First-principles data

## zinc blende Zn0.67Mg0.33O with Sr on 8.33% of the cation sites, stress-free, one quasi-random Zn28Mg16Sr4O48 cell
DFT (PBEsol) results
remark: not checked against measurements
energy above the wurtzite phase: 23.0 meV per formula unit

## gaseous (hexafluoroacetylacetonato)(vinyltrimethylsilane)copper (Cu(hfac)(vtms)), C atom (bonded to 3 F and C; one of 2 alike), isolated gas-phase molecule
r2SCAN on r2SCAN+rVV10 geometries results
net Bader charge of the carbon atom in the ground state: 1.86 e
Bader charge on core-ionised C, counting the hole's positive charge: 0.90 e